Calculated properties

DFT-PBEsol gives ordered Al₀.₇₅In₀.₂₅O (Amm2) (remark: doubtful: the cell and its end members may not have kept one structure) a mixing energy relative to InO and AlO in the I4/mmm structure of -21.05 meV atom⁻¹.